Computed values

HSE06 + SOC run on tetragonal ordered CdSn0.5Si0.5P2 (I-4, #82), n-type carriers finished: thermoelectric power at 600 K and a carrier density of 1e+18 cm⁻³ = -408 μV K⁻¹, thermoelectric power at 600 K and a carrier density of 1e+19 cm⁻³ = -240 μV K⁻¹, thermoelectric power at 600 K and a carrier density of 1e+20 cm⁻³ = -152 μV K⁻¹, thermoelectric power at 600 K and a carrier density of 1e+21 cm⁻³ = -82 μV K⁻¹
HSE06 + SOC run on Ca4NF5 (Immm), electrons finished: thermoelectric power at 600 K and a carrier density of 1e+18 cm⁻³ = -503 μV K⁻¹, thermoelectric power at 600 K and a carrier density of 1e+19 cm⁻³ = -307 μV K⁻¹, thermoelectric power at 600 K and a carrier density of 1e+20 cm⁻³ = -131 μV K⁻¹